First-principles data

β-Si₃N₄ in P6₃/m, no. 176, (C_Si–Al_Si) defect complex, charge 0, spin 1/2, about C1 symmetry, nucleus: N with 3 Si at 1.74 to 1.75 Å, 2.82 Å from the atom with the most spin by DD-PBE0 on HSE06 geometries -> ¹⁴N Fermi contact hyperfine constant 5.00 MHz, b(¹⁴N) in A∥ = a + 2b 3.04 MHz, ¹⁴N quadrupole coupling constant e²qQ/h -2.02 MHz, spin density integrated over the atom's Voronoi cell 0.051 electrons